Calculated properties

cubic Al in Fm-3m, palladium replacing aluminum at the 60-degree (1/2)⟨110⟩ dislocation, b = 1/2⟨110⟩, line direction ⟨110⟩, slip plane (111), defect spacing of 8.5 Å along the line | RPBE on PBEsol geometries (remark: the same calculation in r2SCAN missed its lab check) | E_b to the dislocation, positive if attractive: 0.16 eV
cubic Ta in Im-3m, Cr substituting for Ta at a ⟨100⟩ edge dislocation, Burgers vector b = ⟨100⟩, ξ = ⟨011⟩, glide on (011), linear defect density of 1 per 9.3 Å | r2SCAN on PBEsol geometries (remark: this method missed its lab check) | E_b to the dislocation, positive if attractive: 1.24 eV
cubic SiC in F-43m, Si-site Mg at the 30° C-core Shockley partial, Burgers vector 1/6⟨112⟩, line along ⟨110⟩, glide plane (111), core structure: glide set, with its core atoms paired along the line, one defect per 12.3 Å of line | HSE06 on r2SCAN geometries (remark: the same calculation in r2SCAN missed its lab check in Si) | E_b to the dislocation (E_b > 0 attractive), E_F − E_VBM = 0.53 eV: 1.63 eV | E_b to the dislocation (E_b > 0 attractive), E_F − E_VBM = 2.23 eV: 0.92 eV
cubic AlSb in F-43m, Sb-site O at the 30° Al-core Shockley partial, Burgers vector 1/6⟨112⟩, line along ⟨110⟩, glide plane (111), core structure: glide set, with its core atoms paired along the line, one defect per 17.5 Å of line | HSE06 on r2SCAN geometries (remark: the same calculation in r2SCAN missed its lab check in Si; includes the potential of a charged line, which depends on the cell) | E_b to the dislocation (E_b > 0 attractive), E_F − E_VBM = 0.28 eV: 1.33 eV | E_b to the dislocation (E_b > 0 attractive), E_F − E_VBM = 1.35 eV: 0.93 eV
cubic BP in F-43m, In_B substitutional defect at a 30° Shockley partial with B core, Burgers vector 1/6⟨112⟩, line along ⟨110⟩, glide plane (111), core structure: glide set, with its core atoms paired along the line, one defect per 12.8 Å of line | HSE06 on r2SCAN geometries (remark: the same calculation in r2SCAN missed its lab check in Si) | E_b to the dislocation (E_b > 0 attractive), E_F − E_VBM = 0.16 eV: 1.48 eV | E_b to the dislocation (E_b > 0 attractive), E_F − E_VBM = 1.69 eV: 1.27 eV
Si in Fd-3m, interstitial S at the perfect screw dislocation, Burgers vector 1/2⟨110⟩, line along ⟨110⟩, core structure: glide set, reconstructed with a double period, one defect per 15.4 Å of line | dielectric-dependent r2SCAN hybrid on r2SCAN geometries (remark: the same calculation in r2SCAN missed its lab check) | dislocation binding energy of the defect with charge 0, positive if attractive: 3.01 eV
cubic C in Fd-3m, interstitial sodium atom at a 90° Shockley partial dislocation, Burgers vector 1/6⟨112⟩, line along ⟨110⟩, glide plane (111), core structure: glide set, with the double-period reconstruction, one defect per 10.1 Å of line | DFT (r2SCAN) (remark: this method missed its lab check in Si) | E_b to the dislocation (E_b > 0 attractive), E_F − E_VBM = 0.01 eV: 7.17 eV | E_b to the dislocation (E_b > 0 attractive), E_F − E_VBM = 3.88 eV: 9.45 eV
cubic GaAs in F-43m, silicon on the gallium site at the undissociated screw dislocation, Burgers vector 1/2⟨110⟩, line along ⟨110⟩, core structure: glide set, reconstructed with a double period, one defect per 16.0 Å of line | HSE06 on r2SCAN geometries (remark: the same calculation in r2SCAN missed its lab check in Si) | E_b to the dislocation (E_b > 0 attractive), E_F − E_VBM = 0.17 eV: 0.19 eV | E_b to the dislocation (E_b > 0 attractive), E_F − E_VBM = 1.16 eV: 0.98 eV